First-principles data

Within DFT (PBE), Zr₆GaSn [P6̄m2] is found to have a cell volume per atom of 22 Å³ per atom.